| compound | symmetry | case | theory | remark | result |
|---|---|---|---|---|---|
| Hf18Si19 | P-4m2 | - | LDA | - | bulk modulus B 165 GPa |
| Cs2 F4 Sn1 | No. 42 | - | r²SCAN | - | volumetric mass density 4.34 g cm⁻³; energy relative to the most stable decomposition products 55 meV atom⁻¹; atomisation energy per atom 3.88 eV atom⁻¹ |
| Bi4Nb10TcTeO36 | P-1 | - | r²SCAN | the magnetic order is undecided | largest atom-resolved magnetic moment 1.62 Bohr magnetons; magnetization 0.05 T; energy gain of the FM state over the most stable alternative spin configuration 0.0 meV per magnetic atom |
| TaTe2Cl6 | P-1 | (01-1) surface | r2SCAN+rVV10 | - | surface energy σ 0.16 J m⁻² |
| (023) Al6 Ge1 Mg1 P8 surface | No. 6 | - | r²SCAN | may be polar | surface energy σ 0.92 J m⁻² |
| Cl2 K2 O14 Sr4 Ti5 | No. 42 | - | r2SCAN+rVV10 | - | enthalpy of formation -3.27 eV atom⁻¹ |
| diopside (calcium magnesium disilicate) | - | (111̄) facet | r2SCAN+rVV10 | - | surface energy σ 1.40 J m⁻² |
| Mo2 Ni1 Ru1 | No. 59 | - | r²SCAN | - | enthalpy of formation 0.00 eV atom⁻¹ |